Simulation summary

[r2SCAN meta-GGA] ScSbSeTe₂, 2D slab (remark: doubtful): electron affinity χ = 4.9 eV
[GGA-PBE] SnO, sheet: electron affinity χ = 2.7 eV